DFT results

| formula | symmetry | method | avg. distance from Al to its 3 NNs [Å] |
|---|---|---|---|
| AlB2N3 | Amm2 | rVV10 | 1.797 |